Computed values

dissociation of adsorbed CH3CH2I into adsorbed C2H5 and I on CH2CHCHCH2-precovered Mo(110) (1.8 CH2CHCHCH2 per nm²), 1.12 nm² cell / harmonic transition-state theory on rev-vdW-DF2 (remark: this method missed its lab check on clean surfaces' barriers; the layer has a lower arrangement that the search missed; any barrier to entering the layer is left out; the saddle is mainly another motion than the bond's breaking; further bonds break past the saddle) / log10 of the reaction probability per collision from the gas (300 °C, if the layer doesn't block it): 0.0
the reaction Co(iPr-amd)2* → Co(iPr-amd)* + iPr-amd* on Si-terminated CoSi2(111) precovered with 6.1 H per nm², 1.49 nm² cell, iPr-amd: N,N'-diisopropylacetamidinate / harmonic transition-state theory on RPBE//rev-vdW-DF2 (remark: the barrier may be far too high, as the path may not begin at the reactant's lowest pose; a lower path may have been missed; any barrier to entering the layer is left out; may be too fast, as any rise to the separated fragments isn't counted; may be bound too weakly, as this method favours another spin) / log10 of the reaction probability per collision from the gas (300 °C, if the layer doesn't block it): -33.9